Calculations on AlNi2V (space group P4/mmm, tetragonal) (under biaxial strain of +2% in the (001) plane) with r²SCAN+rVV10 yield a computed band gap E_g of 0.00 eV. When unstrained AlNi2V (Heusler, Fm-3m) is measured, the band gap is 0 eV (a metal, no gap).